Computed values

1. Ga3 Pt1 Zr2 [P63/mmc], neutral vacant platinum site, 36-atom supercell, elemental reference states: optB88-vdW (remark: doubtful: it includes the strain energy of another functional's geometry) formation energy 2.49 eV
2. Cs2 P2 Se6 Zn1 [P-1], arsenic dopant on a selenium site (site 1 of 6), 1 of 24 replaced: N12 computed largest E_g near the Fermi energy 1.219 eV, computed HOMO-LUMO gap 0.239 eV
3. Al2 Co2 Ni3 [C2/m], neutral vacant nickel site (next to 4 Al, 5 Co and 3 Ni), 28-atom simulation cell: BEEF-vdW DOS near E_F (about ±0.4 eV) 0.875 states/eV per atom, DOS spin polarization near E_F -41.44 %, total magnetization of the cell 12.54 μB, largest local magnetic moment (spin contribution) 1.386 μB
4. C1 N5 Nb4 Ta2 [P-6m2], neutral vacant carbon site, 48-atom supercell, elemental reference states: r2SCAN+rVV10+SOC (remark: doubtful: it includes the strain energy of another functional's geometry) formation energy 2.30 eV
5. Ga3 N4 Sc1 [P-43m]: LDA (VWN) computed electronic band gap 2.36 eV
6. As2 Ni4 Yb1 (001) surface [P42/mnm], 7.4 Å thick: PBEsol DOS near E_F (about ±0.2 eV) 1.396 states/eV per atom
7. La2SbO2 [I4/mmm], (100) surface, 8.0 Å film: HSE06 (remark: doubtful: it includes the strain energy of another functional's geometry) surface energy σ 0.77 J/m^2
8. Pd2 Se3 Sn1 Te3 [Cm], neutral vacant palladium site (site 1 of 2), 27-atom simulation cell: r2SCAN DOS near E_F (about ±0.4 eV) 0.449 states/eV per atom
9. Co1 Cu2 Ni1 [P3m1], aluminum dopant on a nickel site (next to 6 Cu and 6 Ni), x_Al = 25%: TASK DOS near E_F (about ±0.4 eV) 0.573 states/eV per atom, DOS spin polarization near E_F -53.33 %, total magnetization of the cell 9.163 μB, largest local magnetic moment (spin contribution) 1.878 μB
10. InMnF3 [C2/m], (100) surface, 16.2 Å film: HSE06 (remark: not the ground state) average nearest-neighbor distance ⟨d_NN⟩ 2.094 Å, slab thickness between the outermost nuclei 14.67 Å, minimum interatomic distance 1.981 Å
11. AsNbO4 [P-1], neutral Cu interstitial, 36-atom cell: SOGGA (remark: doubtful: the moment doesn't fit the electron count, so bands are partly filled on this k-mesh) computed largest E_g near the Fermi energy 2.090 eV, computed HOMO-LUMO gap 0.000 eV
12. Ga1 Mg1 Zn1 [P-6m2], lithium dopant on a zinc site, 1 of 12 replaced: HISS DOS near E_F (about ±0.4 eV) 0.248 states/eV per atom